{"formula": "the gas-phase dissociative electron attachment e⁻ + Ni(NH2) → Ni + NH2⁻", "xc": "r2SCAN-D4//ωB97X-D3(BJ)", "remark": "not checked against measurements; the double hybrid and the other functionals disagree; an electronic state is unsure", "thermochemical threshold energy at 0 K [eV]": 2.27}